Relaxed structures from a DFT study of these cases:
- N on O's site with added F near the interface of amorphous SiO2 on amorphous InGaZnO4 (model 2)
- N on O's site near the interface of amorphous SiO2 on amorphous InGaZnO4 (model 2)

They can include metastable forms and reference structures, such as a clean host or a free molecule. Learned potentials proposed many of the starting structures, and made any amorphous part.

A periodic cell (FGa20In20NO149Si35Zn20, charge +6), relaxed in HSE06:
246
Lattice="11 0 0 0 11 0 0 0 26.7144" pbc="T T T"
O 7.265 3.971 0.432
Zn 10.588 3.583 0.46
O 6.642 7.005 0.593
Zn 5.791 0.167 0.701
O 6.781 9.544 0.849
O 9.634 10.653 0.767
Ga 2.533 10.753 1.009
Zn 2.86 7.918 1.065
O 9.966 7.986 1.251
Zn 2.252 2.869 1.497
Zn 0.108 6.453 1.61
O 4.207 0.242 1.725
O 0.901 4.428 1.795
O 3.976 6.603 1.787
O 1.575 9.337 1.752
O 9.004 5.582 1.935
Zn 10.493 0.853 2.042
O 1.498 1.121 2.034
O 9.697 2.659 1.979
In 8.591 9.286 2.079
In 7.93 3.743 2.461
In 5.81 6.902 2.499
O 3.426 3.607 2.746
O 6.624 2.268 3.137
O 1.304 6.954 3.145
In 2.844 5.533 3.175
O 7.465 7.934 3.367
Ga 4.525 10.478 3.401
O 9.061 10.961 3.389
In 0.038 3.653 3.512
Zn 4.761 2.599 3.591
O 6.789 5.351 3.581
Ga 1.609 8.752 3.584
Ga 8.627 6.286 3.684
O 3.528 8.98 3.743
O 6.316 10.495 3.8
Ga 7.524 0.883 3.911
Zn 1.794 0.915 3.999
O 9.229 4.355 4.246
O 3.748 0.887 4.37
O 0.855 10.185 4.547
O 0.309 1.983 4.603
O 4.322 6.413 4.581
O 9.832 7.189 4.655
O 1.605 4.718 4.916
Zn 10.129 0.443 5.042
Zn 6.893 8.947 5.029
Ga 5.783 5.35 5.214
O 4.648 3.722 5.291
O 8.31 1.565 5.493
Ga 3.74 7.962 5.509
O 1.799 8.081 5.593
In 0.399 6.451 5.655
Ga 2.88 3.848 5.962
O 5.013 9.299 5.972
In 8.989 3.489 6.134
O 6.588 6.816 6.141
In 3.974 0.243 6.341
O 6.964 4.279 6.404
O 7.978 9.76 6.445
Ga 0.921 9.635 6.456
O 2.543 2.119 6.662
Zn 5.803 2.866 6.722
O 10.927 0.195 6.844
Zn 7.6 0.565 7.031
O 9.338 5.38 7.019
O 5.614 1.091 7.148
O 2.508 10.197 7.324
Ga 0.805 1.697 7.394
Ga 7.623 5.886 7.415
O 3.931 7.383 7.367
O 10.573 3.05 7.464
Zn 5.911 8.15 7.486
O 3.452 4.516 7.601
O 1.109 6.133 7.589
O 10.649 8.61 7.672
Ga 8.804 8.934 7.844
Zn 10.826 4.797 8.246
Ga 2.894 6.139 8.366
O 7.749 7.513 8.457
O 7.622 1.757 8.62
Zn 3.186 2.889 8.635
In 3.491 9.009 8.701
O 1.615 1.881 9.108
O 7.112 5 9.123
Ga 0.335 7.556 9.097
O 5.511 9.285 9.088
O 8.17 9.969 9.321
O 2.154 7.646 9.448
O 4.304 0.857 9.493
O 10.297 6.122 9.617
In 6.449 0.339 9.696
F 1.86 4.95 9.827
O 4.416 6.21 9.874
Ga 8.666 2.28 10.041
Ga 5.554 4.75 10.142
Ga 8.626 5.554 10.102
O 10.087 1.144 10.169
O 4.163 3.476 10.243
O 2.815 10.537 10.244
N 3.621 0.489 10.483
In 7.007 8.528 10.64
Zn 9.665 10.309 10.553
Ga 0.732 1.703 10.66
O 9.263 3.892 10.714
O 10.936 8.767 10.662
Ga 2.746 4.13 11.22
O 7.447 1.637 11.305
O 8.181 6.818 11.349
Ga 4.085 6.904 11.532
O 5.965 10.302 11.542
O 3.71 0.977 11.566
O 1.257 3.167 11.773
In 1.521 9.521 11.806
O 6.184 4.642 11.856
O 3.247 8.444 11.962
O 8.56 9.463 11.982
O 0.935 0.541 12.077
Zn 10.54 4.344 12.135
O 5.689 7.623 12.213
O 3.269 5.423 12.418
In 9.835 7.821 12.436
Zn 7.013 3.1 12.635
In 7.474 0.101 12.842
O 10.908 6.068 12.835
In 7.048 6.114 13.063
In 4.613 9.507 13.098
O 0.487 8.807 13.522
In 1.025 1.82 13.695
O 8.278 4.399 13.676
O 6.297 1.824 13.839
O 2.656 10.248 13.846
O 9.12 0.627 13.935
O 10.608 3.308 13.994
O 8.511 7.258 14.079
In 3.595 5.033 14.4
O 5.903 10.417 14.385
O 2.661 2.995 14.466
O 5.464 6.014 14.53
Zn 0.419 6.002 14.62
Si 1.343 9.694 14.594
Si 9.312 3.882 14.814
O 0.393 0.006 14.989
Si 5.825 0.911 15.073
Si 9.708 10.882 15.207
O 2.173 6.258 15.396
O 9.184 9.366 15.354
Si 8.336 8.011 15.503
O 4.339 1.268 15.616
O 4.128 7.964 15.555
O 6.728 8.093 15.737
O 8.538 2.924 15.803
O 10.028 5.082 15.8
Si 5.491 7.088 15.783
Si 3.381 2.51 15.874
O 1.609 8.804 15.902
O 4.24 3.918 16.181
Si 2.661 7.63 16.216
O 6.819 0.992 16.332
O 9.401 0.606 16.598
O 8.903 7.18 16.744
Si 8.213 1.669 16.775
O 2.255 2.241 16.942
O 5.407 6.145 17.077
Si 9.529 5.802 17.268
Si 4.935 4.668 17.535
O 2.821 7.465 17.769
O 6.147 3.756 17.986
O 8.484 4.849 17.981
O 0.495 0.87 18.247
O 10.741 6.176 18.235
O 8.183 2.221 18.271
Si 1.759 1.866 18.448
O 3.765 4.786 18.598
Si 7.62 3.671 18.68
O 2.949 1.086 19.222
O 1.331 3.231 19.181
Si 2.737 7.933 19.33
O 9.9 9.792 19.26
Si 10.838 0.103 19.52
O 3.217 9.45 19.512
Si 0.008 6.626 19.801
O 1.227 7.67 19.792
Si 3.904 5.366 20.13
O 3.686 6.952 20.159
Si 2.704 10.816 20.222
O 9.955 1.185 20.346
O 7.599 3.811 20.262
O 1.116 10.681 20.43
O 5.418 5.171 20.542
O 9.796 7.463 20.474
Si 1.34 3.982 20.62
O 0.32 5.243 20.582
Si 9.358 9.02 20.618
O 2.814 4.552 20.978
O 7.768 9.057 20.953
Si 6.59 4.455 21.351
O 3.386 0.1 21.64
O 0.994 2.866 21.727
O 7.785 0.574 21.812
Si 9.402 0.638 21.763
O 9.901 10.047 21.816
Si 7.237 10.062 22.131
O 5.89 3.277 22.195
O 7.349 5.576 22.183
O 5.646 9.94 22.15
Si 4.431 10.76 22.804
O 9.988 1.595 22.929
Si 0.418 2.335 23.113
O 9.631 5.115 23.348
O 8.851 7.513 23.31
Si 8.268 6.001 23.421
O 5.028 1.102 23.483
Si 5.356 2.669 23.557
O 7.806 9.824 23.654
O 1.332 1.285 23.971
O 3.737 9.89 23.982
O 3.967 3.367 24.102
O 0.436 3.553 24.179
O 0.979 6.078 24.328
Si 8.861 8.78 24.299
Si 10.781 4.992 24.434
O 6.51 2.968 24.672
O 7.49 5.768 24.789
O 10.28 9.345 24.763
O 3.229 7.428 24.864
Si 3.987 8.833 25.156
O 5.583 8.572 25.318
Si 2.119 6.396 25.418
Si 1.131 1.383 25.563
Si 3.495 3.547 25.618
O 8.175 8.287 25.735
O 2.857 5 25.895
O 10.191 5.038 25.982
O 10.677 1.897 26.12
O 2.316 2.461 26.176
O 1.43 10.943 26.238
Si 6.378 2.94 26.269
Zn 8.9 1.022 26.375
Si 6.717 8.366 26.416
O 4.768 3.135 26.59
In 8.287 5.835 26.624
In 0.032 9.182 26.634
O 3.549 9.381 26.627
O 6.99 1.45 26.689
O 1.388 7.12 26.702

A periodic cell (FGa20In20NO149Si35Zn20, charge +5, net moment 1 μB), relaxed in HSE06:
246
Lattice="11 0 0 0 11 0 0 0 26.7144" pbc="T T T"
Zn 8.938 1.27 0.053
O 6.962 1.571 0.058
Zn 10.596 3.612 0.417
O 7.179 4.099 0.45
O 6.643 7.076 0.603
Zn 5.803 0.233 0.691
O 6.787 9.606 0.849
O 9.693 10.715 0.916
Zn 2.881 7.935 1.017
Ga 2.527 10.762 0.968
O 9.932 7.994 1.22
Zn 2.254 2.849 1.471
Zn 0.106 6.476 1.558
O 4.214 0.221 1.694
O 9.498 2.582 1.735
O 1.58 9.327 1.728
O 0.856 4.389 1.794
O 3.968 6.616 1.783
O 1.569 1.102 2
O 8.994 5.588 1.961
In 8.576 9.303 2.091
Zn 10.524 0.905 2.272
In 7.877 3.734 2.432
In 5.805 6.894 2.497
O 3.421 3.619 2.712
O 6.585 2.273 3.195
In 2.843 5.526 3.159
O 1.266 6.915 3.156
O 7.454 7.922 3.387
Ga 4.491 10.442 3.355
In 0.03 3.702 3.541
Ga 1.611 8.727 3.549
O 8.945 10.896 3.486
Zn 4.704 2.572 3.596
O 6.763 5.341 3.605
Ga 8.592 6.27 3.696
O 3.513 8.941 3.73
O 6.255 10.47 3.827
Zn 1.785 0.863 3.991
Ga 7.441 0.867 3.975
O 0.083 1.784 4.166
O 9.179 4.27 4.225
O 3.729 0.848 4.329
O 0.837 10.129 4.535
O 4.291 6.381 4.579
O 9.79 7.09 4.74
O 1.556 4.636 4.908
Zn 6.861 8.949 5.03
Zn 10.019 0.354 5.095
Ga 5.737 5.317 5.232
O 4.563 3.706 5.286
Ga 3.713 7.906 5.529
O 8.23 1.512 5.576
In 0.436 6.418 5.642
O 1.794 8.032 5.58
Ga 2.809 3.748 6.004
O 4.972 9.24 5.975
In 8.874 3.451 6.124
O 6.546 6.746 6.198
In 3.913 0.186 6.305
O 2.399 1.974 6.434
Ga 0.886 9.57 6.435
O 6.853 4.224 6.46
O 7.928 9.708 6.484
Zn 5.653 2.84 6.74
O 10.879 0.127 6.823
Zn 7.511 0.509 7.117
O 5.55 1.05 7.089
O 9.208 5.248 7.131
O 10.613 3.012 7.236
O 2.465 10.127 7.29
Ga 0.782 1.621 7.369
O 3.903 7.283 7.385
Ga 7.511 5.79 7.519
Zn 5.871 8.105 7.474
O 1.144 6.042 7.567
O 10.628 8.506 7.64
O 3.409 4.32 7.673
Ga 8.782 8.848 7.851
Zn 10.845 4.682 8.162
Ga 2.933 6.024 8.447
O 7.717 7.433 8.51
In 3.448 8.959 8.696
O 7.468 1.605 8.79
Zn 3.274 2.742 8.823
O 1.556 1.899 9.039
O 5.473 9.225 9.042
Ga 0.341 7.426 9.058
O 7.059 4.923 9.277
O 8.165 9.857 9.334
O 4.228 0.877 9.459
O 2.145 7.573 9.47
O 10.342 5.958 9.559
In 6.267 0.159 9.726
F 1.836 4.912 9.852
O 4.34 6.107 9.955
O 10.07 1.031 10.062
Ga 8.71 5.366 10.104
Ga 8.591 2.091 10.166
O 2.771 10.399 10.193
Ga 5.52 4.692 10.342
O 4.13 3.431 10.431
N 3.443 0.516 10.463
Zn 9.7 10.189 10.513
Ga 0.709 1.619 10.607
In 7.092 8.329 10.574
O 10.936 8.619 10.609
O 9.262 3.712 10.764
Ga 2.666 4.156 11.303
O 8.377 6.642 11.359
O 6.047 10.089 11.535
O 7.496 1.514 11.559
O 3.822 0.722 11.655
Ga 4.119 6.883 11.655
In 1.534 9.419 11.678
O 1.254 3.049 11.754
O 0.854 0.418 11.982
O 5.869 7.326 11.966
O 8.673 9.289 11.967
O 6.118 4.44 12.108
O 3.314 8.448 12.139
Zn 10.518 4.165 12.259
In 9.98 7.667 12.446
O 3.354 5.34 12.53
Zn 7.288 2.952 12.824
O 0.069 5.917 12.805
In 7.561 10.801 12.833
In 7.226 6.042 13.036
In 4.402 9.994 12.983
O 0.602 8.78 13.468
In 1.249 1.652 13.635
O 8.525 4.291 13.652
In 4.604 4.249 13.857
O 2.527 10.577 13.896
O 8.906 0.625 14.074
O 10.778 3.14 14.071
O 8.649 7.176 14.066
O 5.861 2.563 14.16
O 5.816 10.925 14.154
O 2.819 2.886 14.371
Zn 0.861 5.938 14.464
O 5.669 5.956 14.451
Si 1.308 9.742 14.587
Si 9.532 3.824 14.879
O 0.267 10.977 14.965
Si 5.702 1.242 15.13
O 9.197 9.304 15.348
Si 9.626 10.852 15.272
O 4.146 7.967 15.375
Si 8.351 7.943 15.463
O 6.735 8.134 15.523
Si 5.493 7.1 15.618
O 2.143 6.288 15.666
O 8.68 2.909 15.85
O 10.147 5.06 15.81
O 4.268 1.314 15.869
Si 3.329 2.623 15.914
O 1.715 8.917 15.875
O 4.262 3.972 16.151
Si 2.722 7.678 16.19
O 6.82 1.133 16.254
O 9.316 0.519 16.691
O 8.787 7.082 16.728
Si 8.225 1.691 16.806
O 2.131 2.446 16.921
O 5.438 6.237 16.97
Si 9.6 5.786 17.233
Si 4.946 4.779 17.456
O 3.058 7.75 17.737
O 6.188 3.91 17.947
O 8.639 4.795 18.021
O 0.459 1.007 18.24
O 10.758 6.303 18.202
O 8.106 2.228 18.299
Si 1.713 2.016 18.434
O 3.805 4.92 18.557
Si 7.63 3.724 18.674
O 2.92 1.235 19.192
O 1.285 3.362 19.195
Si 2.819 8.09 19.293
O 9.91 9.914 19.258
Si 10.833 0.231 19.519
O 3.269 9.604 19.587
Si 0.061 6.771 19.744
O 1.281 7.813 19.667
Si 3.925 5.484 20.091
O 3.701 7.068 20.158
Si 2.711 10.976 20.221
O 7.579 3.864 20.26
O 9.941 1.299 20.353
O 1.121 10.829 20.426
O 9.865 7.595 20.466
Si 1.35 4.125 20.62
O 5.422 5.264 20.553
O 0.372 5.414 20.576
Si 9.385 9.132 20.611
O 2.845 4.653 20.94
O 7.79 9.15 20.936
Si 6.579 4.514 21.346
O 3.396 0.28 21.644
O 0.994 3.024 21.744
O 7.785 0.66 21.829
Si 9.401 0.744 21.771
O 9.911 10.156 21.819
O 5.644 10.034 22.105
Si 7.24 10.141 22.114
O 5.885 3.332 22.196
O 7.341 5.621 22.199
Si 4.436 10.846 22.783
O 9.992 1.711 22.922
Si 0.425 2.438 23.11
O 8.85 7.56 23.312
O 9.617 5.153 23.36
Si 8.261 6.052 23.429
O 5.055 1.151 23.519
Si 5.362 2.725 23.561
O 7.79 9.863 23.633
O 1.338 1.361 23.938
O 3.744 9.93 23.935
O 3.959 3.412 24.084
O 0.453 3.632 24.207
O 0.957 6.162 24.307
Si 8.853 8.837 24.289
Si 10.775 5.063 24.438
O 6.496 3.04 24.691
O 7.494 5.832 24.807
O 3.226 7.467 24.84
O 10.279 9.376 24.759
Si 3.982 8.877 25.116
O 5.577 8.623 25.312
Si 2.109 6.441 25.394
Si 1.13 1.412 25.534
Si 3.471 3.585 25.594
O 8.165 8.355 25.73
O 2.827 5.036 25.86
O 10.199 5.12 25.995
O 10.705 1.944 26.102
O 2.322 2.482 26.153
O 1.429 10.961 26.19
Si 6.342 3.029 26.285
Si 6.712 8.431 26.413
O 4.73 3.201 26.587
In 8.295 5.909 26.641
In 10.984 9.277 26.647
O 3.53 9.407 26.588
O 1.396 7.126 26.705

A periodic cell (Ga20In20NO149Si35Zn20, charge +5), relaxed in r2SCAN:
245
Lattice="11 0 0 0 11 0 0 0 26.7144" pbc="T T T"
O 1.34 7.04 0.027
In 10.97 9.222 0.012
Zn 8.994 1.256 0.192
O 7.014 1.531 0.252
Zn 10.717 3.566 0.476
O 7.217 4.047 0.564
O 6.623 6.971 0.642
O 6.834 9.538 0.823
Zn 5.898 0.179 0.945
Ga 2.546 10.646 1.032
O 9.727 10.694 1.05
Zn 2.832 7.785 1.115
O 9.846 7.947 1.251
Zn 2.374 2.698 1.589
Zn 0.043 6.453 1.608
O 4.21 0.153 1.754
O 9.639 2.552 1.838
O 1.033 4.29 1.826
O 3.949 6.413 1.767
O 1.534 9.236 1.766
O 9.136 5.487 2.016
O 1.615 0.988 2.09
In 8.527 9.306 2.183
Zn 10.596 0.835 2.402
In 7.948 3.593 2.549
In 5.786 6.708 2.538
O 3.374 3.406 3.041
O 1.27 6.846 3.108
In 2.799 5.407 3.187
O 6.707 2.149 3.407
O 7.489 7.744 3.363
Ga 4.519 10.299 3.393
In 0.094 3.661 3.548
O 6.827 5.186 3.629
Ga 1.586 8.625 3.579
O 6.339 10.302 3.554
Ga 8.679 6.193 3.737
O 3.515 8.779 3.69
O 8.907 10.775 3.697
Zn 4.839 2.43 3.76
Zn 1.92 0.872 4.115
O 0.192 1.749 4.256
O 9.28 4.231 4.323
O 3.833 0.704 4.415
Ga 7.378 0.732 4.411
O 4.369 6.224 4.575
O 0.949 10.075 4.601
O 9.819 7.083 4.821
Zn 6.953 8.905 4.843
O 1.542 4.659 5.049
Zn 10.19 0.219 5.122
Ga 5.824 5.099 5.262
Ga 3.776 7.799 5.442
O 4.719 3.545 5.477
O 1.841 7.889 5.623
O 8.691 1.344 5.826
O 5.059 9.125 5.85
Ga 2.88 3.628 5.902
O 6.275 0.765 6.024
In 0.335 6.368 5.962
In 9.176 3.307 6.219
O 6.575 6.559 6.233
In 4.29 0.158 6.397
O 2.389 1.9 6.37
O 7.137 4.05 6.438
O 7.898 9.328 6.463
Ga 1.117 9.525 6.46
O 0.029 0.005 6.935
Zn 6.089 2.514 6.92
O 9.545 5.26 7.108
Zn 6.17 8.173 7.248
Zn 7.859 0.247 7.327
O 3.929 7.263 7.344
O 2.692 10.114 7.343
Ga 0.878 1.543 7.425
Ga 7.705 5.658 7.368
O 10.767 2.995 7.626
O 3.271 4.206 7.647
O 10.899 8.373 7.611
Ga 9.051 8.672 7.726
O 1.294 6.132 8.043
O 4.791 1.413 8.112
Ga 3.122 5.898 8.213
Zn 10.857 4.725 8.532
O 8.168 7.204 8.471
O 7.486 1.894 8.581
Zn 3.322 2.54 8.587
In 3.636 8.898 8.685
O 5.637 9.018 8.89
O 8.421 9.966 8.941
O 1.752 1.561 9.114
O 7.064 5 9.145
Ga 0.552 7.587 9.263
In 5.875 1.281 9.896
Ga 8.584 2.543 9.94
Ga 8.626 5.93 9.92
O 4.123 6.009 9.87
O 10.488 6.21 9.852
O 2.313 8.052 10.042
O 9.973 1.354 10.088
O 4.416 3.282 10.234
Ga 5.562 4.811 10.162
Zn 9.673 10.476 10.322
In 6.992 8.938 10.439
Ga 0.678 1.73 10.549
O 9.308 4.147 10.465
O 10.894 8.92 10.608
O 3.327 10.607 10.871
N 3.738 0.794 10.99
O 7.992 7.089 11.228
O 6.037 10.688 11.202
O 7.358 2.124 11.3
Ga 3.698 6.939 11.431
O 1.267 3.266 11.515
Ga 3.102 3.579 11.499
In 1.563 9.552 11.723
O 8.517 9.734 11.794
O 3.304 1.464 11.948
Zn 10.563 4.606 11.928
O 5.973 4.838 11.938
O 0.771 0.561 11.989
O 5.311 7.87 12.044
In 9.666 8.037 12.322
O 3.192 5.206 12.374
In 7.391 0.352 12.659
O 10.821 6.33 12.661
O 2.754 7.939 12.678
Zn 7.019 3.401 12.776
In 6.87 6.416 12.93
O 0.39 8.918 13.543
In 4.382 9.215 13.497
In 0.802 1.942 13.563
O 8.201 4.75 13.601
O 6.147 1.968 13.718
O 10.445 3.48 13.718
Zn 1.21 6.98 13.671
O 9.06 0.753 13.799
O 2.582 10.348 13.793
O 8.295 7.591 13.944
O 5.812 10.524 14.206
O 2.52 3.027 14.406
In 3.563 5.108 14.391
O 5.368 6.274 14.494
Si 1.255 9.859 14.576
Si 9.26 4.122 14.687
O 0.313 0.17 14.917
Si 5.731 1.004 14.947
Si 9.616 0.054 15.116
O 2.244 6.506 15.267
O 9.106 9.553 15.355
O 4.249 1.32 15.531
O 8.361 3.066 15.509
Si 8.299 8.167 15.463
O 4.141 8.251 15.62
Si 3.25 2.534 15.806
O 9.963 5.081 15.802
Si 5.45 7.234 15.83
O 6.705 8.209 15.856
O 1.593 9.003 15.895
O 4.116 3.966 16.134
O 6.762 1.108 16.183
Si 2.628 7.81 16.215
O 9.365 0.863 16.465
Si 8.131 1.885 16.592
O 8.98 7.291 16.598
O 2.197 2.225 16.936
O 5.213 6.225 17.045
Si 9.512 5.877 17.17
Si 4.807 4.718 17.503
O 2.749 7.555 17.755
O 6.067 3.863 17.916
O 8.341 5.088 17.945
O 8.16 2.44 18.088
O 10.688 6.208 18.21
O 0.438 0.84 18.254
Si 1.701 1.847 18.449
Si 7.554 3.84 18.605
O 3.677 4.781 18.608
O 2.893 1.081 19.245
O 1.266 3.214 19.176
O 9.864 9.768 19.278
Si 2.684 7.933 19.355
Si 10.774 0.099 19.545
O 3.141 9.453 19.571
Si 10.934 6.593 19.789
O 1.197 7.597 19.836
O 3.695 6.951 20.111
O 7.522 3.862 20.198
Si 3.831 5.352 20.153
Si 2.646 10.831 20.281
O 9.862 1.165 20.361
O 9.741 7.442 20.481
O 1.054 10.713 20.479
Si 1.243 3.956 20.622
O 5.308 5.081 20.642
O 0.186 5.187 20.561
Si 9.312 8.999 20.642
O 2.692 4.594 20.981
O 7.719 9.04 20.973
Si 6.566 4.428 21.387
O 3.345 0.1 21.697
O 0.958 2.817 21.726
Si 9.36 0.614 21.808
O 9.866 10.019 21.839
O 7.743 0.541 21.885
O 7.33 5.566 22.202
O 5.594 9.907 22.18
Si 7.19 10.021 22.179
O 5.992 3.223 22.292
Si 4.396 10.737 22.865
O 9.988 1.561 22.956
Si 0.422 2.293 23.144
O 8.874 7.45 23.346
O 9.614 5.032 23.353
O 5.031 1.068 23.532
Si 8.263 5.943 23.459
Si 5.41 2.625 23.651
O 7.763 9.732 23.682
O 1.353 1.251 23.994
O 3.711 9.863 24.048
O 4.022 3.35 24.168
O 0.471 3.532 24.183
O 0.941 6.066 24.324
Si 8.848 8.724 24.34
Si 10.77 4.951 24.445
O 6.525 2.879 24.815
O 7.515 5.678 24.841
O 10.251 9.318 24.823
O 3.191 7.38 24.881
Si 3.964 8.773 25.206
O 5.561 8.503 25.345
Si 2.071 6.356 25.439
Si 1.163 1.323 25.6
Si 3.496 3.518 25.674
O 8.152 8.182 25.748
O 2.795 4.949 25.904
O 10.204 4.996 26.006
O 10.743 1.888 26.155
O 2.371 2.38 26.217
O 1.447 10.868 26.248
Si 6.373 2.961 26.417
Si 6.704 8.327 26.448
O 4.751 3.175 26.699
In 8.329 5.851 26.699
O 3.52 9.257 26.695

A periodic cell (Ga20In20NO149Si35Zn20, charge +4, net moment 1 μB), relaxed in r2SCAN:
245
Lattice="11 0 0 0 11 0 0 0 26.7144" pbc="T T T"
In 8.283 5.91 0.054
O 1.311 7.066 0.114
In 10.91 9.257 0.06
Zn 8.961 1.304 0.193
O 6.991 1.587 0.195
Zn 10.679 3.61 0.532
O 7.187 4.09 0.568
O 6.564 7.029 0.699
O 6.758 9.596 0.827
Zn 5.843 0.259 0.87
Ga 2.498 10.725 1.029
O 9.657 10.727 1.041
Zn 2.85 7.889 1.081
O 9.795 7.998 1.332
Zn 2.329 2.712 1.607
O 4.175 0.235 1.714
Zn 10.981 6.493 1.693
O 3.871 6.485 1.767
O 1.526 9.274 1.766
O 9.583 2.611 1.879
O 0.95 4.366 1.918
O 1.55 1.024 2.103
O 9.063 5.533 2.11
In 8.427 9.374 2.223
Zn 10.493 0.839 2.458
In 7.859 3.629 2.572
In 5.69 6.777 2.603
O 3.503 3.513 2.81
In 2.733 5.403 3.134
O 1.138 6.913 3.314
Ga 4.519 10.375 3.344
O 6.626 2.196 3.423
O 7.421 7.784 3.419
O 6.331 10.352 3.548
In 10.959 3.631 3.597
Ga 1.644 8.735 3.584
O 3.557 8.831 3.636
O 8.871 10.911 3.642
O 6.732 5.215 3.658
Zn 4.749 2.48 3.791
Ga 8.536 6.197 3.839
Zn 1.858 0.912 4.161
O 0.111 1.725 4.253
O 3.787 0.733 4.377
Ga 7.308 0.797 4.439
O 9.165 4.241 4.421
O 4.289 6.285 4.55
O 0.885 10.106 4.6
O 1.556 4.621 4.91
Zn 6.861 8.947 4.908
O 9.586 6.915 5.132
Zn 10.062 0.235 5.168
Ga 5.687 5.099 5.273
O 4.549 3.607 5.464
In 0.512 6.459 5.52
Ga 3.799 7.845 5.496
O 1.92 8.028 5.622
O 8.59 1.439 5.839
O 5.072 9.162 5.857
O 6.18 0.806 6.046
Ga 2.782 3.716 6.034
O 6.444 6.551 6.228
O 8.106 9.562 6.215
O 2.354 1.927 6.262
In 8.945 3.404 6.337
In 4.186 0.209 6.386
O 6.89 4.035 6.529
Ga 1.043 9.576 6.483
O 10.957 0.06 6.921
Zn 5.993 2.462 7.105
Zn 7.851 0.271 7.3
Ga 0.846 1.596 7.314
O 10.811 3.114 7.259
O 2.629 10.148 7.319
O 4.006 7.34 7.446
Zn 5.938 8.139 7.367
O 1.114 6.109 7.534
O 10.742 8.436 7.542
Ga 7.281 5.648 7.585
Ga 8.896 8.684 7.581
O 3.116 4.341 7.776
O 8.989 4.983 7.904
O 4.67 1.378 8.165
Zn 10.994 4.705 8.264
Ga 2.883 6.138 8.278
O 7.718 7.436 8.4
Zn 3.316 2.619 8.724
O 7.321 1.689 8.759
In 3.494 9.091 8.875
O 5.577 9.406 8.868
O 8.346 9.964 8.882
O 1.654 1.693 8.981
Ga 0.389 7.497 9.048
O 6.793 5.051 9.328
O 2.19 7.575 9.443
In 5.814 0.443 9.702
O 10.615 5.969 9.747
Ga 8.774 5.448 9.828
O 10 1.224 10.007
Ga 8.464 2.215 10.141
O 3.789 5.776 10.192
Zn 9.714 10.319 10.185
In 7.103 8.488 10.311
O 4.121 3.322 10.41
Ga 5.418 4.676 10.394
Ga 0.669 1.843 10.477
O 10.988 8.816 10.463
O 9.101 3.846 10.739
O 3.334 10.202 10.67
N 3.969 1.316 11.044
Ga 2.741 4.359 11.135
O 8.37 6.733 11.135
O 1.139 3.531 11.195
O 6.019 10.183 11.403
O 7.381 1.665 11.554
O 5.754 7.325 11.608
In 1.573 9.66 11.567
O 8.626 9.417 11.651
Ga 3.98 6.886 11.769
O 0.946 0.74 11.9
Zn 10.491 4.394 12.068
O 3.935 1.4 12.21
O 5.991 4.501 12.155
In 9.962 7.807 12.239
O 3.104 8.252 12.522
O 0.123 6.107 12.643
O 3.195 5.321 12.676
In 7.545 10.876 12.693
In 7.188 6.17 12.826
In 4.36 9.915 12.76
Zn 7.287 3.076 12.852
O 0.484 9 13.282
O 8.48 4.465 13.604
In 1.157 1.702 13.705
O 10.716 3.239 13.849
O 2.522 10.628 13.759
In 4.587 4.321 13.932
Zn 1.397 6.147 13.932
O 8.584 7.357 13.861
O 8.965 0.536 13.957
O 5.76 10.939 14.004
O 5.839 2.606 14.146
O 5.632 6.142 14.32
O 2.721 2.922 14.405
Si 1.308 9.784 14.452
Si 9.519 3.907 14.773
O 0.316 0.035 14.961
Si 5.666 1.223 15.03
Si 9.659 10.841 15.216
O 2.363 6.299 15.441
Si 8.396 7.961 15.362
O 9.32 9.28 15.373
O 4.222 8.145 15.46
O 6.792 8.208 15.517
O 8.632 2.893 15.642
Si 5.529 7.2 15.583
O 1.686 8.871 15.69
O 4.243 1.304 15.805
O 10.156 4.976 15.832
Si 3.297 2.606 15.908
O 6.81 1.099 16.141
O 4.245 3.966 16.132
Si 2.757 7.712 16.096
O 9.319 0.565 16.6
O 8.796 7.008 16.57
Si 8.203 1.721 16.673
O 5.439 6.239 16.879
O 2.141 2.412 16.964
Si 9.605 5.755 17.186
Si 4.94 4.8 17.417
O 2.886 7.72 17.681
O 6.174 3.926 17.915
O 8.616 4.831 18.043
O 8.108 2.259 18.174
O 10.724 6.322 18.191
O 0.426 0.985 18.271
Si 1.69 1.989 18.469
O 3.805 4.923 18.529
Si 7.615 3.725 18.647
O 2.89 1.216 19.249
O 1.247 3.337 19.22
Si 2.763 8.06 19.255
O 9.867 9.897 19.295
O 3.197 9.582 19.547
Si 10.788 0.218 19.553
O 1.261 7.746 19.736
Si 0.007 6.736 19.753
Si 3.912 5.478 20.071
O 3.739 7.073 20.067
O 7.516 3.791 20.244
Si 2.67 10.936 20.255
O 9.89 1.278 20.398
O 9.821 7.569 20.485
O 1.077 10.811 20.464
Si 1.304 4.109 20.643
O 5.381 5.205 20.599
O 0.277 5.362 20.581
Si 9.354 9.109 20.657
O 2.788 4.697 20.914
O 7.763 9.128 21.003
Si 6.547 4.437 21.375
O 3.365 0.194 21.683
Si 9.389 0.717 21.836
O 1.007 3.007 21.791
O 7.772 0.627 21.937
O 9.9 10.126 21.866
O 5.622 9.999 22.187
Si 7.219 10.102 22.205
O 5.863 3.266 22.257
O 7.324 5.522 22.252
Si 4.395 10.798 22.854
O 10.008 1.688 22.969
Si 0.443 2.417 23.168
O 9.587 5.059 23.428
O 8.807 7.47 23.376
Si 8.224 5.953 23.509
O 4.993 1.116 23.583
Si 5.342 2.686 23.645
O 7.77 9.787 23.713
O 1.341 1.334 24.01
O 3.698 9.877 24
O 3.95 3.398 24.173
O 0.478 3.611 24.265
O 0.884 6.149 24.398
Si 8.815 8.739 24.373
Si 10.737 5.011 24.522
O 6.483 2.976 24.778
O 7.481 5.72 24.901
O 3.139 7.429 24.933
O 10.236 9.289 24.856
Si 3.933 8.824 25.19
O 5.524 8.523 25.349
Si 2.027 6.403 25.504
Si 1.119 1.382 25.613
Si 3.453 3.56 25.69
O 8.108 8.224 25.79
O 2.754 4.99 25.94
O 10.165 5.056 26.081
O 10.702 1.95 26.179
O 2.333 2.423 26.243
O 1.383 10.918 26.253
Si 6.348 3.028 26.384
Si 6.649 8.365 26.474
O 4.731 3.216 26.674
O 3.495 9.357 26.665
